{"formula": "PdP4S5", "sg": "Pbca", "xc": "derived from perturbation theory for the dielectric response (r2SCAN)", "mean Born charge of Pd [e]": -2.75, "largest principal refractive index": 2.62}